DFT results

Q: What does HSE06 give for Cu6AgCo in Pmm2?
A: The calculated electronic band gap is 0.0 eV.

Q: What does r²SCAN+D4 give for Al2Zn3Se6 in R3?
A: The calculated electronic band gap is 2.3 eV.